Formula	Symmetry	System	Method	Remark	Result
Ti2MoAu	P4/mmm	-	WC	-	density of states within about 0.2 eV of the Fermi level 0.829 states/eV per atom; mean Fermi velocity 3.464 10⁵ m/s
TiMnFe₄	F4̄3m, No. 216	-	TM	doubtful	density of states within about 0.4 eV of the Fermi level 0.760 states/eV per atom; spin polarisation near the Fermi level 18.74 %; largest spin moment on one atom 3.295 μB
Gd3InO6	Cmc21	neutral Gd interstitial, 40-atom cell	GGA-PBEsol	-	largest shift of a host atom 0.790 Å
In3AlP2As2	C2	neutral P-on-In antisite (site 2 of 2), 32-atom cell, from the pure elements	r²SCAN	-	formation energy 2.70 eV
MgHfAs2	R3m	(11-20) surface, 9.5 Å film	HSE	doubtful: it includes the strain energy of another functional's geometry	surface energy 1.01 J/m²
LiAgCuTaTe₄	P222, No. 16	-	MS1	-	volume 30.9 Å³ per atom
MgZnO₂	Pmc2₁, No. 26	(010) surface plane, 5.6 Å film	r²SCAN	-	mean distance to the nearest neighbour 1.886 Å; distance between the film's outermost nuclei 3.732 Å; shortest distance between two atoms 1.876 Å
AlGa₂S₃	Cm, No. 8	-	PET-OMAD-S+D3(BJ) (machine-learned potential)	-	shear modulus (Hill average) 21.50 GPa; Young's modulus (Hill average) 53.64 GPa; highest zone-centre vibration of the computed cell 449.0 cm⁻¹; energy of mixing from GaS and AlS in the C2/m structure -9.932 meV/atom; Poisson's ratio (Hill average) 0.247
Hf₂MoZn₂	Cmmm, No. 65	(100) surface plane, 3.6 Å film	HSE	-	calculated band gap 0.00 eV
Ga7P6As	R3m	Ge substituting for Ga (site 6 of 7), 1 in 21	HSE	-	calculated widest gap near the Fermi level 1.466 eV; calculated gap between filled and empty levels 0.000 eV
nickel digermanide	Fm3̄m, No. 225	-	GGA-PBEsol	-	density of states within about 0.4 eV of the Fermi level 0.381 states/eV per atom
Ba₅Ca	P4/mmm, No. 123	-	GGA-PBEsol	-	volume 54.9 Å³ per atom
MgCdSe₂	Pmc2₁, No. 26	Zn substitutional on Cd (Zn_Cd), 1 in 8	r²SCAN	-	substitution energy -0.07 eV
Nb5Ir4Rh	P4/mmm	(101) surface, 8.4 Å film	GGA-PBEsol	-	density of states within about 0.2 eV of the Fermi level 0.897 states/eV per atom
Hf3Zr3Ti2N8	Cm	neutral Ti vacancy (site 2 of 2), 48-atom cell	r²SCAN	-	mean outward shift of the defect site's first shell of neighbours 0.127 Å; largest shift of a host atom 0.137 Å
Pb₇S₂Te₅	P1̄, No. 2	In substitutional on Pb (In_Pb) (next to 3 S and 3 Te), 1 in 14	r²SCAN	-	lattice constant a 4.492 Å; lattice constant b 10.05 Å; lattice constant c 11.00 Å; mean distance from the doped site to its 6 nearest neighbours 3.037 Å; change in volume per atom -0.968 %
Co₅Cu	P6̄m2, No. 187	-	r²SCAN	-	formation energy 0.04 eV per atom
CuIn2Sb2	P21/c	-	PET-OMAD-S (machine-learned potential)	-	formation energy 0.02 eV per atom
BaVAs2O8	C2/m	(100) surface, 4.1 Å film	r2SCAN+SOC	doubtful: the gap is so narrow that the bands may be crossed or inverted	calculated band gap 0.07 eV
Sc₂ZrGaN	P4/mmm, No. 123	neutral Sc self-interstitial (Scᵢ), 40-atom cell, from the pure elements	OFR2	doubtful: it includes the strain energy of another functional's geometry	formation energy 4.29 eV
Mn₃P	Cmcm, No. 63	-	GGA-PBEsol	not the ground state	density of states within about 0.2 eV of the Fermi level 0.888 states/eV per atom; spin polarisation near the Fermi level -19.93 %; largest spin moment on one atom 1.764 μB
CaMg₂AsSb	P3m1, No. 156	(112̄0) surface plane, 11.2 Å film	HSE	-	calculated smallest direct gap 1.572 eV
HfSi2C3	Imm2	(100) surface, 8.0 Å film	r2SCAN+D3(BJ)	-	ionization energy 4.45 eV
Cr₄Fe₅	I4/mmm, No. 139	-	r2SCAN+rVV10	-	density of states within about 0.4 eV of the Fermi level 0.650 states/eV per atom; spin polarisation near the Fermi level 21.03 %; largest spin moment on one atom 2.569 μB
CsCl-type ruthenium monosilicide	-	Sb substitutional on Ru (Sb_Ru), 1 in 16	WC	-	density of states within about 0.4 eV of the Fermi level 0.311 states/eV per atom
Hg₂ZnSTe₂	I4̄m2, No. 119	-	Stillinger-Weber (force field)	without LO-TO splitting	highest zone-center phonon 332 cm⁻¹
La₆Sn₂NO	Fm3̄m, No. 225	F substitutional on O (F_O), 1 in 4	GGA-PBEsol	doubtful	substitution energy 0.85 eV
ZrCo2P2	I4/mmm	-	GGA-PBEsol	-	formation energy -1.06 eV per atom
In2Bi2SSeTe4	Cm	-	r2SCAN+D3(BJ)	-	calculated band gap 0.42 eV
Cs₂LaLuS₄	P3̄m1, No. 164	neutral interstitial H (Hᵢ), 32-atom cell, from the pure elements	BEEF-vdW	doubtful: it includes the strain energy of another functional's geometry	formation energy 1.90 eV
Y₂Pt₅Cu₅	Pmmm, No. 47	neutral Pt antisite on the Cu site (Pt_Cu) (next to 3 Cu and 5 Pt), 24-atom cell, from the pure elements	HSE	doubtful: it includes the strain energy of another functional's geometry	formation energy -0.40 eV
PbSnSe₂	Cmmm, No. 65	(100) surface plane, 10.6 Å film	HSE	doubtful	work function 4.25 eV